First-principles data

Task: estimate the DFT-r2SCAN result for an O atom (bonded to 2 In and 2 Zn; 3.56 Å from the defect) at interstitial H (charge -1; as a hydroxyl; nearest metals Zn at 2.2 Å, Zn at 2.3 Å, Zn at 2.4 Å, Zn at 2.6 Å and In at 2.8 Å) in a-In-Zn-O (cation ratio In:Zn = 1:3) (remark: not checked against measurements; a learned potential made the glass; it may ionize in a larger cell; metals trap two of the electrons, and in HSE06 such forms are almost never as stable as charge +1; without the cell's charged background, about 0.2 eV higher per unit of positive charge; with the core hole its sign may differ).
Answer: initial-state O 1s binding-energy shift (relative to its element's mean in the defect-free film) 0.26 eV and initial-state O 1s binding-energy shift (relative to the same atom without the defect) 0.18 eV

Q: What does harmonic transition-state theory on rev-vdW-DF2 give for the reaction cyclo[CCCHCHCH]* → CCHCHCHC* on Al/Ir-terminated IrAl(110) (remark: this method missed its lab check on barriers; the barrier may be too low, as DFT didn't follow the whole path)?
A: The log10 of the forward rate constant in s⁻¹ (200 °C) is 4.7, the log10 of the forward rate constant in s⁻¹ (300 °C) is 6.2, the log10 of the forward rate constant in s⁻¹ (400 °C) is 7.2 and the log10 of the backward rate constant in s⁻¹ (300 °C) is 3.2.

Task: estimate the harmonic transition-state theory on optB88-vdW//rev-vdW-DF2 result for the reaction TiCl* → Ti* + Cl* on Si-terminated TiSi(210) (axes b < c < a) (remark: the same calculation in rev-vdW-DF2 missed its lab check on barriers; the saddle has no imaginary mode on a rigid slab).
Answer: log10 of the forward rate constant in s⁻¹ (200 °C) 2.3, log10 of the forward rate constant in s⁻¹ (300 °C) 4.3 and log10 of the forward rate constant in s⁻¹ (400 °C) 5.7

Q: What does DFT-r2SCAN give for Sb substituting for Y in cubic Y₂O₃ (Ia-3, cubic) (charge -2, on the Y site with 6 O at 2.25 to 2.33 Å) (remark: such values missed their lab check)?
A: The initial-state O 1s binding-energy shift from the perfect crystal (one atom 2.1 Å from the defect's centre, the lower in value of 2 sorts there) is -0.07 eV, the initial-state O 1s binding-energy shift from the perfect crystal (one atom 2.1 Å from the defect's centre, the higher in value of 2 sorts there) is 0.01 eV, the initial-state O 1s binding-energy shift from the perfect crystal (one atom 2.5 Å from the defect's centre) is -0.97 eV, the initial-state O 1s binding-energy shift from the perfect crystal (one atom 2.8 Å from the defect's centre) is -0.80 eV, the initial-state O 1s binding-energy shift from the perfect crystal (one atom 3.1 Å from the defect's centre) is -1.00 eV and the initial-state O 1s binding-energy shift from the perfect crystal (one atom 3.4 Å from the defect's centre) is -1.26 eV.